DFT (r2SCAN) gives monoclinic ZnCoY₂ in #11 an ωp of 2.14 eV, an RMS Fermi velocity of 2.34 ×10⁵ m/s, a figure of merit ρ0λ of 27.6 ×10⁻¹⁶ Ω m², an ωp,min of 1.53 eV, a highest plasma frequency ωp in any direction of 2.68 eV and a ρλ product along the best axis of 19.0 ×10⁻¹⁶ Ω m².
DFT (r2SCAN) gives cubic IrInBa₂O₆ in #225 a real part of the relative permittivity at 633 nm of 7.8 and an imaginary part of the dielectric function at 633 nm of 1.7.